Calculated properties

1. Mn substituting for Ni at the Σ5 (210)[001] symmetric tilt grain boundary in fluorite NiSi2, one solute atom per 1.30 nm²: r2SCAN meta-GGA (remark: not checked against measurements; the cut leaves faces that lie above the crystal's plain ones) ΔW_sep per solute atom (Rice-Wang), solute at the most stable site of either fracture surface, negative for embrittlement 0.38 eV, change in work of separation per unit area (solute at its most stable site on either fracture surface) 0.05 J m-2, FS segregation energy of the solute from a substitutional site in bulk NiSi2, minimum-energy site on either fracture surface (negative = bound) 0.54 eV
2. superlattice of alternating (100) layers of anatase TiO2 and SnO2, 3 and 1 cation planes in turn, stress-free, space group Pmma, the ideal anatase cell's axes: PBEsol on r2SCAN+rVV10 geometries (remark: not checked against measurements) average oxygen Born charge along a -2.93 e, average Z*_bb(O) -2.83 e, avg. O Born effective charge (BEC, cc component) -2.60 e